First-principles data

orthorhombic GaAlBAs3 in Imm2
functional: HSE
calculated smallest direct gap: 1.458 eV
hole mass (harmonic mean over directions): 0.211 m_e

YbAuIn2 in Cmcm
functional: r2SCAN+SOC
formation energy: -0.65 eV/atom

monoclinic Sn2SiGe2(100) surface in C2/m, d_slab = 9.4 Å
functional: TM
remark: doubtful
density of states within about 0.2 eV of the Fermi level: 0.553 states/eV per atom

orthorhombic Co-Cu-Ag-Al compound Co2CuAgAl4 in C222
functional: GGA-PBEsol
density of states within about 0.4 eV of the Fermi level: 0.171 states/eV per atom
shear modulus (Hill average): 78.94 GPa
Young's modulus (Hill average): 202.2 GPa
highest zone-centre vibration of the computed cell: 482.0 cm⁻¹
energy of mixing from CoCuAl2 and CoAgAl2 in the Cmme structure: 9.987 meV/atom
Poisson's ratio (Hill average): 0.281

L11 PtCu in R-3m, Ag substituting for Pt, 1 in 16
functional: rVV10
density of states within about 0.4 eV of the Fermi level: 0.543 states/eV per atom

monoclinic Ca5As4P4 in C2/m, Bi_As, 1 out of 8
functional: HSE
calculated widest gap near the Fermi level: 1.389 eV
calculated gap between filled and empty levels: 1.389 eV

ThFe2Si2 in I4/mmm, (100) surface, 8.0 Å film
functional: GGA-PBEsol
mean distance to the nearest neighbour: 2.376 Å
distance between the film's outermost nuclei: 6.193 Å
shortest distance between two atoms: 2.207 Å

monoclinic Ba-Ca-Mg compound BaCaMg in C2/m
functional: HSE
density of states within about 0.4 eV of the Fermi level: 0.995 states/eV per atom

rhombohedral Hf2CN in R3m
functional: optB86b-vdW
density of states within about 0.4 eV of the Fermi level: 0.331 states/eV per atom

tetragonal Y-Pd compound Y3Pd2(100) surface in P4/mbm, d_slab = 15.4 Å
functional: r2SCAN+D3(BJ)
density of states within about 0.2 eV of the Fermi level: 0.930 states/eV per atom

MoCr4 in I4/m, (110) surface, 9.1 Å film
functional: r²SCAN
density of states within about 0.2 eV of the Fermi level: 0.802 states/eV per atom

trigonal ZrPtSe2Te2 in P3m1, As_Se (next to 3 Zr), 1 out of 8
functional: r2SCAN+D3(BJ)
lattice constant a: 3.875 Å
lattice constant c: 11.64 Å
mean distance from the doped site to its 3 nearest neighbours: 2.652 Å
change in volume per atom: -1.877 %